AlNbO4 in I-4m2, tetragonal; PET-OMat-S (machine-learned potential); elastic stiffness coefficient c44: 46.44 GPa; Poisson's ratio (Voigt–Reuss–Hill average): 0.337; longitudinal sound speed in the polycrystalline material: 7.691 km s⁻¹; transverse acoustic velocity vT in polycrystalline form: 3.813 km s⁻¹; elastic Debye temperature θD: 557.9 K